Cs$_{2}$LiS$_{4}$V(100) surface (Fddd) (7.3 Å film) was studied in DFT (PBEsol), where its E$_{surf}$ equals 0.83 J m-2.

O$_{4}$SiSn (C222$_{1}$) was studied in DFT (PBEsol) (remark: doubtful), where its m$_{h}$* (harmonic average over directions) equals 4.046 m_e.

Within HSE06@PBE, a sheet of BiSbSeTe2 (C2/m) (2 layers) is found to have an ionization energy of 4.99 eV.

A neutral Mg vacancy (site 1 of 4) in Ca2Mg4AsBi3 (P3m1) (30-atom cell, from the pure elements) was studied in revTPSS (remark: doubtful: it includes the strain energy of another functional's geometry), where its E$_{f}$ equals 1.77 eV.